Computed values

DFT-PBEsol run on CaCu9Cd2 (space group P4/mbm, No. 127), at the r2SCAN equilibrium geometry finished: Fermi velocity averaged over the Fermi surface = 7.08 ×10⁵ m/s